First-principles data

[r²SCAN] Mg4HfN4 (P-1): atomic volume = 12.3 Å3/atom
[r²SCAN] BaLaSn₂N₃ (barium lanthanum tin nitride) (R3̄m): atomic volume = 20.8 Å3/atom
[r²SCAN] chlorine pentafluoride (Pnma): atomic volume = 15.4 Å3/atom
[r2SCAN+U] Cu₂FeF₆ (copper iron fluoride) (P2₁/c): atomic volume = 11.7 Å3/atom
[r²SCAN] MgAuAl₂ intermetallic (Cmcm): atomic volume = 17.9 Å3/atom
[r2SCAN+rVV10] rhombohedral CsGeBr3 (R3m): atomic volume = 34.8 Å3/atom
[r2SCAN+U] BaPbCr₂O₅ (barium lead chromium oxide) (Pca2₁): atomic volume = 15.2 Å3/atom
[r²SCAN] BaLaO2 (C2/m): atomic volume = 23.2 Å3/atom
[r²SCAN] BaZnO (barium zinc oxide) (Cmcm): atomic volume = 19.2 Å3/atom
[r²SCAN] LiAl(CO3)2 (R-3): atomic volume = 8.7 Å3/atom
[r²SCAN] Ti₄CoIr intermetallic (Pmn2₁): atomic volume = 15.7 Å3/atom
[r²SCAN] ScTiCo₂ intermetallic (Fm3̄m): atomic volume = 14.3 Å3/atom
[r2SCAN+rVV10] MgW₂CoP₄ (magnesium tungsten cobalt phosphide) (P2₁/m): atomic volume = 14.6 Å3/atom
[r²SCAN] BaSi(PO₄)₂ (C2/m): atomic volume = 12.5 Å3/atom
[r²SCAN] Sc₃Ge (scandium germanide) (P2₁/m): atomic volume = 21.5 Å3/atom
[r²SCAN] Y₄AgGa₃ intermetallic (Imm2): atomic volume = 24.2 Å3/atom